As measured, BFe (Pnma) has a work function of 3.6 eV. Calculations on the (001) surface plane of BFe in Cmcm (half a plane of BFe termination above BFe) with r2SCAN meta-GGA yield a work function of 4.69 eV.